DFT results

[r2SCAN] PbYIO6 (P-31c, no. 163): bulk over shear modulus = 2.30, longitudinal sound speed = 4.69 km/s, transverse sound speed = 2.46 km/s, mean sound speed = 2.75 km/s, Debye temperature = 329 K, minimum lattice thermal conductivity = 0.86 W/(m K)